{"formula": "monoclinic ZrO2", "sg": "P21/c", "case": "substitutional Ti impurity at the Zr site paired with an O-site vacancy, charge 0, spin 1, on the O site with 3 Zr at a mean 2.09 Å, about C1 symmetry, nucleus: Zr with 6 O at 2.04 to 2.16 Å, 4.14 Å from the atom with the most spin", "xc": "r2SCAN on HSE06 geometries", "remark": "not checked against measurements", "quadrupolar coupling constant of ⁹¹Zr [MHz]": -66.0}
{"formula": "HfZrO4", "sg": "Pc", "case": "substitutional Sc impurity at the Hf site paired with a substitutional Y impurity at the Zr site, polar orthorhombic phase, Hf and Zr in alternate (001) planes, charge -1, spin 1/2, about C1 symmetry, nucleus: Zr with 7 O at 1.99 to 2.27 Å, 3.13 Å from the atom with the most spin", "xc": "DFT-HSE06", "remark": "this charge is never the stable one", "quadrupolar coupling constant of ⁹¹Zr [MHz]": 29.7, "EFG asymmetry parameter η": 0.57, "spin density integrated over the atom's Voronoi cell [electrons]": -0.005, "spin-up minus spin-down s occupation in the atom's PAW sphere [electrons]": -0.001, "d-orbital spin population in the atom's PAW sphere [electrons]": -0.003}